Computed values

With DFT-r2SCAN, we obtain for Cr2HfGeSe6 in Fdd2 a net magnetic moment μ of 0.60 μB per atom.
With r²SCAN+rVV10, we obtain for trigonal SnMo2Se5 in P312, #149 a net magnetic moment μ of 0.00 μB per atom.